CHC adsorbed on Ru/Si-terminated CsCl-type RuSi(110) by RPBE//rev-vdW-DF2 (remark: the same calculation in rev-vdW-DF2 missed its lab check) => formation energy (against CH4(g) and H2(g)) 3.97 eV